C12H14O4S (No. 4) / r2SCAN+rVV10 / shortest C–H distance 1.08 Å / shortest C–O distance 1.21 Å / closest C–C contact distance 1.39 Å / shortest O–S distance 1.44 Å
Rh3PdSn2 (No. 26) / r²SCAN / shortest Rh–Sn distance 2.62 Å / shortest Pd–Sn distance 2.72 Å